Ru-Bi-Pb compound Ru4Bi7Pb (Cm, no. 8) / HSE06 hybrid DFT (remark: doubtful: the cell and its end members may not have kept one structure) / formation energy referenced to the Pnnm phases of RuBi2 and RuPb2 30.31 meV/atom
Sc-Zr compound Sc4Zr (I4/m, no. 87), (110) surface plane, 10.1 Å thick film / HSE06 hybrid DFT (remark: doubtful: it includes the strain energy of another functional's geometry) / E_surf 1.30 J/m2
Ga2Al3InTe3Se3 (Cm, no. 8) / optB88-vdW (remark: doubtful: it includes the strain energy of another functional's geometry) / ΔHf -0.55 eV per atom
Fe-Pd-Ag compound Fe2Pd8Ag, film, in (100) orientation,, around 13 Å in thickness, indices relative to the ordered structure's axes, outermost Fe exchanged for Ru / DFT (PBEsol) / ⟨dNN⟩ 2.612 Å / z_max − z_min of the atomic positions 12.24 Å / minimum distance d_min from a substitution site to any atom in the rest of the slab 2.553 Å
La-Pt compound LaPt4 (I4/mmm, no. 139) / r2SCAN meta-GGA / C33 184.9 GPa / C44 4.56 GPa / maximum zone-centre phonon frequency ω_max of the modelled cell 189.4 cm⁻¹ / Voigt-Reuss-Hill Poisson ratio ν_VRH 0.465 / polycrystalline P-wave velocity 3.307 km/s / aggregate shear-wave velocity VS 0.850 km/s
YSc2Sb3, (100) film, about 8 Å thick ({110} on the underlying cubic axes), with Er for the outermost Y / DFT (PBEsol) / ⟨dNN⟩ 2.897 Å / z_max − z_min of the atomic positions 6.654 Å / minimum distance d_min from a substitution site to any atom in the rest of the slab 2.951 Å
BaHfSe3 (barium hafnium selenide) (P-1, no. 2) / DFT (PBEsol) / ΔHf -1.63 eV per atom
Ga4In4SeTe7 (Pm, no. 6), neutral antisite Se on the Ga sublattice (Se_Ga) (site 3 of 4), 32-atom supercell, referenced to the pure elements / HSE06+D3(BJ) (remark: doubtful: it includes the strain energy of another functional's geometry) / E_form 1.87 eV